Crystal & Space group & Case & Method & Band gap by HSE06 with 42% exact exchange [eV] \\
\hline
beryllium carbonate & Pma2, orthorhombic & share: 42 & HSE06 with 42% exact exchange & 9.19 \\